First-principles data

Within r2SCAN+U+rVV10, tetragonal VMoO5 in No. 85 is found to have a net moment of 0.00 μB per atom.
monoclinic Cr2F5 in No. 15 was studied in r2SCAN+U, where its net moment equals 0.00 μB per atom.
tetragonal La2ZnSb4 in No. 115 was studied in r2SCAN+rVV10, where its net moment equals 0.00 μB per atom.
MoTe2O7 in P21/c was studied in r²SCAN, where its net moment equals 0.00 μB per atom.